DFT results

[HSE06 hybrid DFT] ordered Mg0.5Zn0.5O [Pmc21, #26], Li_Mg (remark: further charges may be stable): trap level E_t − E_v (+/0) = 0.41 eV, trap depth E_c − E_t (+/0) = 3.45 eV, trap level E_t − E_v (0/-) = 0.76 eV, trap depth E_c − E_t (0/-) = 3.10 eV
[DD-RSH-CAM] Y3ONS2 [C2/m, #12], V_Y, 4i site at (0.2, 0, 0.67): trap level E_t − E_v (3+/2+) = 0.86 eV, trap depth E_c − E_t (3+/2+) = 2.95 eV, trap level E_t − E_v (2+/+) = 1.18 eV, trap depth E_c − E_t (2+/+) = 2.62 eV, trap level E_t − E_v (+/0) = 1.79 eV, trap depth E_c − E_t (+/0) = 2.02 eV
[HSE06 hybrid DFT] K2LiGaF6 [Fm-3m, #225], F_i: trap level E_t − E_v (+/0) = 1.15 eV, trap depth E_c − E_t (+/0) = 7.88 eV, trap level E_t − E_v (0/-) = 3.46 eV, trap depth E_c − E_t (0/-) = 5.57 eV
[r²SCAN+rVV10 with HSE06 band edges] Rb2YScTe4 [P2/m, #10], Zr_Sc: trap level E_t − E_v (+/0) = 1.15 eV, trap depth E_c − E_t (+/0) = 0.62 eV, trap level E_t − E_v (0/-) = 1.68 eV, trap depth E_c − E_t (0/-) = 0.08 eV
[HSE06 hybrid DFT] ordered PbZr0.75Ti0.25O3 [Pm, #6], V_O, crystallographic site 1b, atomic coordinates (0.11, 0.5, 0.43) (remark: further charges may be stable; The perfect crystal gains by a distortion that a defect or a carrier set off in another calculation, so it is probably unstable at 0 K, and these numbers are for the undistorted form): trap level E_t − E_v (2+/0) = 3.07 eV, trap depth E_c − E_t (2+/0) = 0.87 eV
[r²SCAN+rVV10 with HSE06 band edges] ordered Mg0.25Hg0.75Te [P-43m, #215], La_Hg: trap level E_t − E_v (+/0) = 0.76 eV, trap depth E_c − E_t (+/0) = 0.00 eV
[HSE06 hybrid DFT] Mg2ZnN2 [I4/mmm, #139], V_N (remark: further charges may be stable): trap level E_t − E_v (2+/+) = 0.31 eV, trap depth E_c − E_t (2+/+) = 1.02 eV, trap level E_t − E_v (+/0) = 1.29 eV, trap depth E_c − E_t (+/0) = 0.04 eV
[DD-RSH-CAM] AgZnAsO4 [I-4, #82], Ag_Zn: trap level E_t − E_v (0/-) = 1.83 eV, trap depth E_c − E_t (0/-) = 3.02 eV
[DD-RSH-CAM] Pr5Si2O8(SeO3)3F [P-1, #2], V_Pr, 2i site at (0.35, 0.47, 0.26) (remark: 4f levels left out): trap level E_t − E_v (-/3-) = 3.15 eV, trap depth E_c − E_t (-/3-) = 4.02 eV
[HSE06 hybrid DFT] Y2Mo3O12 [P-421m, #113], V_O, site (0.04, 0.81, 0.1), multiplicity 8, Wyckoff letter f (remark: further charges may be stable): trap level E_t − E_v (2+/+) = 3.24 eV, trap depth E_c − E_t (2+/+) = 1.78 eV, trap level E_t − E_v (+/0) = 4.04 eV, trap depth E_c − E_t (+/0) = 0.98 eV
[r²SCAN with HSE06 band edges] RbZn4(BO3)3 [P2/c], Ba on Rb's site: trap level E_t − E_v (+/-) = 4.27 eV, trap depth E_c − E_t (+/-) = 0.50 eV
[HSE06 hybrid DFT] Al5C3N [P63mc, #186], V_C, Wyck. 2b, frac. coords. 1/3 2/3 0.98 (remark: further charges may be stable): trap level E_t − E_v (2+/+) = 1.28 eV, trap depth E_c − E_t (2+/+) = 0.35 eV, trap level E_t − E_v (+/0) = 1.40 eV, trap depth E_c − E_t (+/0) = 0.23 eV
[HSE06 hybrid DFT] SrCrO4 [I41/a], O vacancy (remark: further charges may be stable): trap level E_t − E_v (2+/+) = 2.21 eV, trap depth E_c − E_t (2+/+) = 1.64 eV, trap level E_t − E_v (+/0) = 3.45 eV, trap depth E_c − E_t (+/0) = 0.40 eV
[HSE06 hybrid DFT] wurtzite GaN [P63mc], F on N's site next to Mg on Ga's site: trap level E_t − E_v (+/-) = 3.05 eV, trap depth E_c − E_t (+/-) = 0.14 eV
[r²SCAN+rVV10 with HSE06 band edges] Al2Te5 [C2/m], Te vacancy, site 4i at 0.41 0 0.12 (remark: further charges may be stable): trap level E_t − E_v (0/-) = 0.88 eV, trap depth E_c − E_t (0/-) = 0.54 eV, trap level E_t − E_v (-/2-) = 0.99 eV, trap depth E_c − E_t (-/2-) = 0.44 eV
[HSE06 hybrid DFT] Lu2WO6 [P212121, #19], W_i (remark: further charges may be stable; From another starting structure this defect rearranged the whole cell, so a lower form exists, its energies are upper limits, and its levels may be wrong): trap level E_t − E_v (6+/5+) = 2.03 eV, trap depth E_c − E_t (6+/5+) = 2.94 eV, trap level E_t − E_v (5+/2+) = 2.73 eV, trap depth E_c − E_t (5+/2+) = 2.24 eV, trap level E_t − E_v (2+/+) = 3.34 eV, trap depth E_c − E_t (2+/+) = 1.62 eV
[HSE06 hybrid DFT] ordered Ba0.5Sr0.5O [R-3m, #166], V_Ba: trap level E_t − E_v (0/2-) = 0.76 eV, trap depth E_c − E_t (0/2-) = 3.24 eV
[DD-RSH-CAM] CaAs2O6 [P-31m, #162], H_i: trap level E_t − E_v (+/-) = 6.25 eV, trap depth E_c − E_t (+/-) = 1.43 eV
[r²SCAN with HSE06 band edges] monoclinic double perovskite Sr2InNbO6, Li_Sr: trap level E_t − E_v (+/0) = 0.87 eV, trap depth E_c − E_t (+/0) = 4.40 eV, trap level E_t − E_v (0/-) = 0.90 eV, trap depth E_c − E_t (0/-) = 4.38 eV
[HSE06 hybrid DFT] TiO2(B), Al_Ti, 4i site at (0.19, 0, 0.78): trap level E_t − E_v (0/-) = 1.19 eV, trap depth E_c − E_t (0/-) = 3.19 eV
[r²SCAN with HSE06 band edges] 10H-ZnS, V_Zn, Wyck. 2b, frac. coords. 1/3 2/3 0.1: trap level E_t − E_v (-/2-) = 1.33 eV, trap depth E_c − E_t (-/2-) = 2.05 eV
[HSE06 hybrid DFT] ordered Sr0.5Ca0.5P [P-62m, #189], H_i: trap level E_t − E_v (+/-) = 0.27 eV, trap depth E_c − E_t (+/-) = 0.86 eV
[HSE06 hybrid DFT] cubic InP [F-43m, #216], nearest-neighbor V_In–C_P pair (remark: C_P–v_In(+1) can rearrange into a lower defect; C_P–v_In(0) can rearrange into a lower defect; C_P–v_In can rearrange into a lower defect): trap level E_t − E_v (+/0) = 0.55 eV, trap depth E_c − E_t (+/0) = 0.80 eV
[r²SCAN with HSE06 band edges] La2TiO5 [Pnma], La vacancy, site 4c at 0.14 0.25 0.56 (remark: further charges may be stable): trap level E_t − E_v (3+/2+) = 0.21 eV, trap depth E_c − E_t (3+/2+) = 4.91 eV, trap level E_t − E_v (2+/0) = 1.18 eV, trap depth E_c − E_t (2+/0) = 3.94 eV, trap level E_t − E_v (0/-) = 1.23 eV, trap depth E_c − E_t (0/-) = 3.89 eV